DFT results

With r²SCAN, we obtain for vanadium monosulfide (P-6m2) a compression modulus of 133 GPa.

With r²SCAN, we obtain for SrMg2Ag (Cmcm) an average net Bader charge per Sr atom of 1.26 e, an average net Bader charge per Mg atom of 0.78 e and an average net Bader charge per Ag atom of -2.82 e.

With r²SCAN, we obtain for YScRuIr (F-43m) a R(450 nm) of 36 %, a R(550 nm) of 40 %, a R(633 nm) of 54 % and a R(650 nm) of 56 %.

Calculations on NaSrAs (P-62m) with r2SCAN+rVV10 yield a 11 component of the elastic stiffness tensor in Voigt notation of 72.7 GPa, a 12 component of the elastic stiffness tensor in Voigt notation of 18.3 GPa, a 13 component of the elastic stiffness tensor in Voigt notation of 20.2 GPa, a 33 component of the elastic stiffness tensor in Voigt notation of 87.0 GPa and a 44 component of the elastic stiffness tensor in Voigt notation of 32.8 GPa.